Simulation summary

ScWC₂ in R3̄m, temperature: 300 by PET-MAD, anharmonic (SCPH), static frequency at 300 K, on a structure that the potential relaxed and DFT didn't => static frequency of the lowest Γ-point optical phonon at room temperature from SCPH with a machine-learned potential 133 cm⁻¹
LaZn₂PN₄ in I4̄2m, temperature: 300 by PET-OMat, anharmonic (SCPH), static frequency at 300 K, on a structure that the potential relaxed and DFT didn't => static frequency of the lowest Γ-point optical phonon at room temperature from SCPH with a machine-learned potential 144 cm⁻¹
Sc₃PS₂ in Immm, temperature: 300 by PET-OMAD, anharmonic (SCPH), static frequency at 300 K, on a structure that the potential relaxed and DFT didn't => static frequency of the lowest Γ-point optical phonon at room temperature from SCPH with a machine-learned potential 147 cm⁻¹